DFT results

r²SCAN+rVV10 run on MgSc2TaS6 (C2/m) finished: theoretical density = 4.03 g/cc, energy relative to the most stable decomposition products = 29 meV per atom, E_coh per atom = 5.49 eV/atom, total DOS at the Fermi energy = 0.07 per eV per atom